First-principles data

rVV10 gives monoclinic TiZr3P2Te4 (Pm, #6) a lowest zone-center optical phonon frequency (negative if imaginary) of 68.99 cm⁻¹.